stack of monoclinic HfO2(001) between TaN(001) electrodes, interface (1) by DFT (r2SCAN) (remark: one small model of the interface) => interfacial N–Hf bond density between electrode and oxide 3.0 per nm², d_avg(N-Hf) across the electrode/oxide interface 2.35 Å, interfacial Ta–Hf bond density between electrode and oxide 0.8 per nm², d_avg(Ta-Hf) across the electrode/oxide interface 3.30 Å, interfacial Ta–O bond density between electrode and oxide 9.1 per nm², d_avg(Ta-O) across the electrode/oxide interface 2.14 Å